DFT results

Within HSE06-D3(BJ)//r²SCAN+rVV10 with a ωB97M-V cluster correction, the etch step (*Si)2(*SiH)SiH + F(g) → (*Si)2(*SiH)Si• + HF(g) (F• taking H) on Si(100)(2×1)-H, one H atop each dimer atom (cell area 1.18 nm²) (remark: not checked against measurements) is found to have a reaction energy ΔE = E(separated products) − E(separated reactants) of -2.41 eV, a ΔE from separated reactants to adsorbed products, prior to desorption of -2.52 eV and an energy of the desorbed gaseous product relative to its adsorbed state of 0.11 eV.

Within RPBE//rev-vdW-DF2, the reaction CO2* → CO* + O* on Ru(10-15) (remark: not checked against measurements) is found to have an energy change of the surface reaction, each species adsorbed on its own of -0.99 eV.

Within rev-vdW-DF2, the reaction MoH(Cp)* → MoH* + (Cp)* on Mo(111) (remark: this method puts whole depositions too far uphill) is found to have an energy change of the surface reaction, each species adsorbed on its own of 0.30 eV.

Within rev-vdW-DF2, *POF₃ → *PF₃ + *O over Rh(211) (remark: not checked against measurements) is found to have an energy change of the surface reaction, each species adsorbed on its own of -0.56 eV.

The reaction SiH2Cl2 → SiH2Cl* + Cl* on bare Si₀.₅Ge₀.₅(100) in the p(2×2) buckled-dimer reconstruction (supercell area of 1.22 nm²) was studied in rev-vdW-DF2//r²SCAN+rVV10 (remark: not checked against measurements; one random arrangement of the alloy), where its final-state energy with products adsorbed, relative to reactants at infinite separation equals -1.61 eV.

The reaction [C2F3O2]* + Hf(NMe2)4 → NMe2* + [C2F3O2]Hf(NMe2)3 (Hf(NMe2)4 = tetrakis(dimethylamido)hafnium) at a full inhibitor layer of CF3COOH (bound by CF3COOH + NH2* → C2O2F3* + NH3; 3.4 per nm²), less one molecule per cell, on a-Si₃N₄ with an areal density of 4.3 per nm² for NH₂ and 4.3 per nm² for NH (supercell area of 1.16 nm²) was studied in r²SCAN+rVV10 (remark: not checked against measurements; its edge-sharing tetrahedra may be unusually reactive; one patch of a glass that a learned potential made; the slab has a lower form), where its final-state energy with products adsorbed, relative to reactants at infinite separation equals -1.43 eV and its net reaction energy with reactants and products at infinite separation equals -0.84 eV.

Within r²SCAN+rVV10//rev-vdW-DF2, the reaction CpH* → (Cp)* + H* on Si-terminated hexagonal MoSi2(10-11) (remark: not checked against measurements) is found to have an energy change of the surface reaction, each species adsorbed on its own of 0.23 eV.

Within r²SCAN+rVV10//rev-vdW-DF2, cyclo[CCCH₂CH₂CH(O)CCHCH₂]_ad → CCHCH₂CCCH₂CH₂CHO_ad on the (211) surface of Ir (remark: not checked against measurements) is found to have an energy change of the surface reaction, each species adsorbed on its own of -0.74 eV.